Computed values

Q: What does HSE06 + SOC give for holes in the valence band of T-yttrium orthoniobate?
A: The maximum power factor per unit relaxation time (PF/τ) at room temperature is 24 ×10¹⁰ W/(m K² s), the maximum power factor per unit relaxation time (PF/τ) at 600 K is 38 ×10¹⁰ W/(m K² s) and the maximum power factor per unit relaxation time (PF/τ) at 900 K is 40 ×10¹⁰ W/(m K² s).

Task: estimate the r2SCAN+U+rVV10 result for Mn(SO₄)₂ (manganese disulfate) in C2/m.
Answer: net spin moment 0.00 μB/atom